With RPBE+D3, we obtain for the neutral S_Cu defect in Li5CuO2S in P4/mmm, No. 123 (36-site supercell) a cell spin magnetic moment of 1 μB and a maximum site-projected spin moment of 0.281 μB.